{"compound": "amorphous InGaZnO4", "system": "In atom (with a share of the trapped electrons; neighbours O at 2.04, 2.12, 2.16, 2.29 and 2.52 Å; nearest metal In at 2.85 Å; 4.98 Å from the defect) at interstitial H (charge -1; as a hydroxyl; nearest metals Ga at 2.7 Å, In at 2.8 Å, In at 2.8 Å, Zn at 2.9 Å and In at 2.9 Å)", "method": "r2SCAN meta-GGA", "remark": "not checked against measurements; a learned potential made the glass; it may ionize in a larger cell; metals trap two of the electrons, and in HSE06 such forms are almost never as stable as charge +1; without the cell's charged background, about 0.2 eV higher per unit of positive charge; with the core hole its sign may differ", "initial-state indium 1s core-electron binding energy minus its mean value in the film without defects [eV]": -0.19, "initial-state ΔBE(In 1s) vs. the same atom without the defect [eV]": -0.19}
{"compound": "amorphous SiO2 surface bearing 4.1 OH groups per nm²", "system": "reaction O-H* + Ta(NMe2)5 → O-Ta(NMe2)4* + HNMe2 (Ta(NMe2)5 = pentakis(dimethylamido)tantalum) at a full inhibitor layer of acetic acid (bound by AcOH + OH* → C2H3O2* + H2O; 3.4 per nm²), less one molecule per cell,, 1.45 nm² cell, gas at 10 Pa", "method": "transition-state theory on ωB97M-V//r²SCAN+rVV10", "remark": "not checked against measurements; from a constrained structure, not a true saddle; one patch of a glass that a learned potential made; the slab has a lower form; with estimated vibrations", "Arrhenius activation energy referenced to the adsorbed state at 250 °C [eV]": 0.20, "log10 of the first-order rate constant for reaction of the adsorbed species, in s⁻¹, at 250 °C": 10.8, "base-10 logarithm of the reactive sticking coefficient, 250 °C": -3.1}